DFT results

gaseous Sn(iPr)(NMe2)3, name: tris(dimethylamido)(isopropyl)tin by ωB97X-D3(BJ) → largest N–Sn–N bond angle 116 deg